fcc Cu Σ3(112)[1-10] symmetrical tilt grain boundary with S solute, solute swapped for a Cu atom 1.1 Å from the plane of the boundary, one per 0.63 nm² of boundary area
functional: r2SCAN
remark: this method missed its lab check
ΔE_seg (bulk Cu substitutional reference, negative = exothermic segregation): -0.50 eV

Si dangling bond (backed by three N) with P in place of the Si near the interface of Si3N4 on the polar faces of GaN, 1.0 Å into amorphous Si3N4 from interface 2 (N face, (000-1), of GaN)
functional: r2SCAN
remark: one site in one model; not checked against measurements
passivation reaction energy (negative if exothermic) exchanging atoms with black P and Si (Fermi level at mid-gap of GaN): 2.01 eV

vapor-phase conversion of Rh(CH2CHCH2)(CO) into RhH(CH2CHCH2)Cl(CO) via HCl oxidative addition
functional: ωB97X-D3(BJ)
interatomic distance of the former Cl–H bond in the product: 2.91 angstrom
Mayer bond order (MBO) of the cleaved Cl–H bond in the product: 0.00
r_Rh–Cl (new bond, product geometry): 2.32 angstrom
MBO(Rh–Cl) for the new bond in the product: 0.83
r_Rh–H (new bond, product geometry): 1.49 angstrom
MBO(Rh–H) for the new bond in the product: 0.94

Ti(CH3)2* + H* -> Ti(CH3)* + CH4* step on the Al-terminated Al3Ti(110) slab
functional: rev-vdW-DF2
remark: this method missed its lab check; the saddle is only one stage's, and another may be higher; a lower minimum lies just before the saddle; DFT didn't follow the whole path
barrier height from the separately adsorbed reactants: 0.76 eV

β-trisilicon tetranitride [P6_3/m, no. 176], manganese replacing silicon, overall spin moment 3 μB when the defect charge is 0, 4 μB when it is -1
functional: DD-r²SCAN
remark: such values missed their lab check
free-to-bound emission linewidth at 0 K (electron capture in charge state 0): 0.64 eV
emission bandwidth at 0 K for hole capture by a center of charge -1: 0.56 eV

a-InGaZnO (In:Ga:Zn = 2:1:3), O atom (bonded to 3 In; to 4 In without the defect; 2.49 Å from the defect) at interstitial H (charge -1; as a hydroxyl; nearest metals Zn at 2.4 Å, Zn at 2.6 Å, In at 2.7 Å, In at 2.7 Å and Zn at 2.8 Å)
functional: HSE06 on r²SCAN geometries
remark: such values missed their lab check; a learned potential made the glass; it may ionize in a larger cell; metals trap two of the electrons, and in HSE06 such forms are almost never as stable as charge +1; includes a lasting rearrangement of the glass
¹⁷O quadrupole coupling constant (C_Q): 4.83 MHz

Si(100)-(2×1), with one F on each dimer atom, etch step F2(g) → F (on a further Si and a further Si) + F (on the site's own Si), with the surface's Si-Si parted (the first reaction of F2 near the Si-Ge back bond of (*Ge)2SiF2; once the site has reacted with 1 F2; Ge in place of three of the site's Si neighbours), 1.18 nm² cell
functional: rev-vdW-DF2//r²SCAN+rVV10
remark: r2SCAN+rVV10 missed its lab check on barriers; another bond may react more easily; the saddle may be that of another motion
E(TS) − E(adsorbed state): 0.06 eV
energy of the TS referenced to the separated reactants: -0.04 eV
barrier height for the reverse reaction: 5.86 eV
effective activation energy E_a,eff (largest uphill climb from any state to a later one): 0.06 eV

monoclinic HfO2 [P21/c], Se on O's site, on the O site with 3 Hf neighbours at a mean 2.08 Å, net spin 0 μB at charge +2 and 1 μB at charge +1
functional: HSE06 + one-dimensional multiphonon theory
remark: it has rearranged away from the named sites; one charge is never the lowest (negative U); the host also self-traps holes; depends on where the coupling is taken; such values missed their lab check badly, and real capture can be far faster
direct multiphonon hole capture cross-section at room temperature, charge state +1: 2e-18 cm²
direct multiphonon hole capture cross-section at 150 K, charge state +1: 1.3e-19 cm²
direct multiphonon hole capture cross-section at 450 K, charge state +1: 8e-18 cm²
hole trapping coefficient at room temperature via direct multiphonon emission, trap charge state +1 prior to capture: 1.3e-11 cm³/s
E_a of the hole-capture cross-section σ_p(T) around 300 K (initial charge state q = +1): 0.10 eV

TiO2 with an amorphous structure, reaction Ti-O + NH3 → Ti-NH2 + H-O of one molecule with one Ti-O bond, one typical bond, r = 1.92 Å, θ(Ti–O–Ti) = 97°/155° to it, nearest neighbors of attacked Ti: 6 O, of leaving O: 3 Ti
functional: r²SCAN+rVV10
remark: a learned potential made the glass; other bonds change too; the attacked bond doesn't fully break
zero-point energy correction to the transition-state energy relative to the free gas and the empty glass: 0.02 eV
reaction-energy zero-point correction ΔZPE (free gas and pristine glass as reference): 0.14 eV

amorphous SiO2 surface bearing 4.1 OH groups per nm², inhibitor layer of trichloro(propyl)silane (bound by Si(nPr)Cl3 + H* → SiC3H7Cl2* + HCl), lateral cell area: 1.45 nm²
functional: HSE06-D3(BJ)//r²SCAN+rVV10
remark: r2SCAN+rVV10 missed its lab check on layers' densities and losses; one patch of a glass that a learned potential made; the slab has a lower form; this layer may not form
differential adsorption reaction energy per molecule, 0 → 0.7 molecules/nm² (negative = exothermic): -0.81 eV
differential adsorption reaction energy per molecule, 0.7 → 1.4 molecules/nm² (negative = exothermic): -0.61 eV
differential adsorption reaction energy per molecule, 1.4 → 2.1 molecules/nm² (negative = exothermic): -0.59 eV
differential adsorption reaction energy per molecule, 2.1 → 2.8 molecules/nm² (negative = exothermic): -0.25 eV
differential adsorption reaction energy per molecule, 2.8 → 3.4 molecules/nm² (negative = exothermic): 0.06 eV

CH3NH* → CH3* + NH* on N/Ti-terminated TiN(100)
functional: optB88-vdW//rev-vdW-DF2
remark: not checked against measurements
ΔE of reaction with adsorbates at infinite separation: 0.58 eV

reactant complex of the gas-phase abstraction MoH2Cp2 + OH → MoHCp2 + H2O, doublet spin state
functional: PW6B95-D3(BJ)//ωB97X-D3(BJ)
remark: not checked against measurements
enthalpy relative to the separated reactants at 298 K: -123.3 kJ mol⁻¹

BH2OH* → BHOH* + H* on W(110)
functional: harmonic transition-state theory on RPBE//rev-vdW-DF2
log10 k_f(200 °C) in s⁻¹: 12.6
log10 k_f(300 °C) in s⁻¹: 12.8
log10 k_f(400 °C) in s⁻¹: 13.0
common logarithm of the rate constant of the back reaction in s⁻¹ per site, at 300 °C and unit coverages: 8.6
common logarithm of the reaction probability per molecule striking the surface from the gas at 300 °C: 0.0

otherwise hydrogen-terminated 4H-SiC(11-20) surface, band of the rock of SiH3 bonded to C (mixed with the motion of the slab's own bonds; the higher in wavenumber of 2 such; one mode per cell) at the reacting site after the step SiH4(g) → SiH3* + H* (at two bonded surface atoms (bare Si and bare C)), lateral cell size 1.1 nm²
functional: PBEsol
remark: not checked against measurements; the product may have lower forms; rough, from few k-points
IR intensity per cell summed over both in-plane directions: 43 km/mol

benzene adsorbed on bare C54-TiSi2(001), associative (non-dissociative) adsorption at 0.64 nm⁻²
functional: rev-vdW-DF2
remark: the thin slab distorts; the surface is metastable, as it has a lower form
shortest bond length between an C atom of the adsorbate and an Ti atom of the surface: 2.75 angstrom

reaction MoH2Cp2* → MoH2(cyclo[CCHCHCHCH])(Cp)* + H* on Mo(110) precovered with 11.4 NH per nm², simulation cell of 1.75 nm² in the surface plane
functional: optB88-vdW//rev-vdW-DF2
remark: the same calculation in rev-vdW-DF2 missed its lab check on clean surfaces' barriers; it may split as it lands; the layer rearranges into a higher form than its reference, and a lower one may exist; the barrier may be too low, as DFT didn't follow the whole path
intrinsic activation energy of the surface step, from the adsorbed reactant: 1.69 eV